Calculated properties

formula & space group & theory & theoretical largest energy gap near the Fermi level [eV] & theoretical gap between the highest occupied and lowest unoccupied levels [eV] \\
\hline
MoCa$_3$O$_6$ & R$\bar{3}$ & DSH & 5.346 & 5.346 \\